{"compound": "Cs3RbSc4S8", "space_group": "R3m, no. 160", "method": "HISS", "theoretical bandgap energy [eV]": 3.24}
{"compound": "SnHgS2", "space_group": "P-1, no. 2", "method": "HISS", "theoretical bandgap energy [eV]": 0.00}
{"compound": "Ti4SnC2P(11-20) surface", "space_group": "P-6m2, no. 187", "system": "6.3-Å-thick slab", "method": "HSE06", "theoretical bandgap energy [eV]": 0.00}
{"compound": "BeCd3S4(100) surface", "space_group": "I-42m, no. 121", "system": "8.4-Å-thick slab", "method": "HSE06", "theoretical bandgap energy [eV]": 1.58}
{"compound": "Sn3TiTe8", "space_group": "R-3m, no. 166", "method": "HSE06+D3(BJ)", "theoretical bandgap energy [eV]": 0.00}
{"compound": "Rh2CuAl3(101) surface", "space_group": "P4/mmm, no. 123", "system": "11.2-Å-thick slab", "method": "HISS", "theoretical bandgap energy [eV]": 0.00}
{"compound": "Sc2Co3Si", "space_group": "P63/mmc", "system": "(10-10) surface, 4.3 Å film", "method": "HSE06", "theoretical bandgap energy [eV]": 0.00}
{"compound": "K2TlVSe4(001) surface", "space_group": "I-42m, no. 121", "system": "19.1-Å-thick slab", "method": "r2SCAN", "theoretical bandgap energy [eV]": 1.14}
{"compound": "ScGa11Ge6O30", "space_group": "P1, no. 1", "method": "r2SCAN", "theoretical bandgap energy [eV]": 3.46}
{"compound": "Ir2CoGe4(110) surface", "space_group": "C2/m, no. 12", "system": "9.8-Å-thick slab", "method": "HSE06", "theoretical bandgap energy [eV]": 0.00}
{"compound": "Pd2NiTe2(010) surface", "space_group": "Ibam, no. 72", "system": "22.5-Å-thick slab", "method": "PBEsol", "theoretical bandgap energy [eV]": 0.00}
{"compound": "InAl3AsSb3(010) surface", "space_group": "Cm, no. 8", "system": "10.8-Å-thick slab", "method": "HSE06", "theoretical bandgap energy [eV]": 1.14}
{"compound": "AuIn", "space_group": "P63/mmc", "system": "(10-10) surface, 7.4 Å film", "measured": "bulk AuIn (phase not stated): band gap 0 eV (a metal, no gap)", "method": "PBEsol", "theoretical bandgap energy [eV]": 0.00}
{"compound": "CdHg4S2Se3(100) surface", "space_group": "Imm2, no. 44", "system": "6.4-Å-thick slab", "method": "HISS", "theoretical bandgap energy [eV]": 1.89}
{"compound": "BaSbAs(010) surface", "space_group": "P21/m, no. 11", "system": "10.7-Å-thick slab", "method": "HISS", "theoretical bandgap energy [eV]": 0.00}
{"compound": "Pb6Se5Te(10-10) surface", "space_group": "P-3m1, no. 164", "system": "7.5-Å-thick slab", "method": "HSE06", "theoretical bandgap energy [eV]": 1.42}
{"compound": "Ba2TeH2", "space_group": "I4/mmm", "system": "(100) surface, 13.0 Å film", "method": "r2SCAN", "theoretical bandgap energy [eV]": 0.82}
{"compound": "Sc6Zn5Sn", "system": "(010) film, about 7 Å thick ({110} on the underlying cubic axes)", "method": "HSE06", "theoretical bandgap energy [eV]": 0.00}
{"compound": "MoCu5", "space_group": "R32, no. 155", "method": "HSE06", "theoretical bandgap energy [eV]": 0.00}
{"compound": "BaBePH(11-20) surface", "space_group": "P3m1, no. 156", "system": "13.9-Å-thick slab", "method": "HSE06", "theoretical bandgap energy [eV]": 2.12}
{"compound": "Au2Cu3InSn6(11-20) surface", "space_group": "R-3, no. 148", "system": "11.2-Å-thick slab", "method": "HSE06", "theoretical bandgap energy [eV]": 0.00}
{"compound": "lanthanum orthoantimonate", "space_group": "I41/a, no. 88", "method": "HSE06", "theoretical bandgap energy [eV]": 4.59}
{"compound": "KInS(001) surface", "space_group": "Cmcm, no. 63", "system": "15.0-Å-thick slab", "method": "HISS", "theoretical bandgap energy [eV]": 1.04}
{"compound": "Ca2MgO3(001) surface", "space_group": "Immm, no. 71", "system": "14.6-Å-thick slab", "method": "HSEsol", "theoretical bandgap energy [eV]": 3.23}
{"compound": "Th2N2Se", "space_group": "P-3m1", "system": "(11-20) surface, 6.0 Å film", "method": "HISS", "theoretical bandgap energy [eV]": 2.49}
{"compound": "ScVO3", "space_group": "R-3, no. 148", "method": "r2SCAN", "theoretical bandgap energy [eV]": 0.42}
{"compound": "V6Cu3Ag", "space_group": "Amm2, no. 38", "method": "r2SCAN", "theoretical bandgap energy [eV]": 0.00}
{"compound": "RuSbP", "space_group": "Pmn21, no. 31", "method": "r2SCAN", "theoretical bandgap energy [eV]": 0.23}
{"compound": "Pt5Zn2Al", "space_group": "Pbam", "system": "(100) surface, 10.8 Å film", "method": "PBEsol", "theoretical bandgap energy [eV]": 0.00}
{"compound": "Ba2AuO2I(11-20) surface", "space_group": "R-3m, no. 166", "system": "4.3-Å-thick slab", "method": "sX-LDA", "theoretical bandgap energy [eV]": 3.34}
{"compound": "Rh2CoSe6", "system": "slab cut parallel to the (100) plane, about 9 Å thick, orientation given in the ordered crystal's axes, with sulfur in place of the outermost selenium", "method": "HSEsol+SOC", "theoretical bandgap energy [eV]": 0.00}
{"compound": "V3Cr", "space_group": "C2/m", "method": "vdW-DF2", "theoretical bandgap energy [eV]": 0.00}